Simulation summary

LAK on r2SCAN geometries run on amorphous InGaZnO4 (cooled at 270 K/ps), O atom (bonded to 2 In, 1 Ga and 1 Zn; 3.93 Å from the defect) at interstitial H (charge -1; as H on metal; nearest metals In at 1.9 Å, In at 1.9 Å, Zn at 2.9 Å, Ga at 3.1 Å and Zn at 3.7 Å) (remark: such values missed their lab check; a learned potential made the glass; usually not the lowest form at this charge; the sign means little, as η is near 1) finished: quadrupole coupling C_Q of ¹⁷O = -2.82 MHz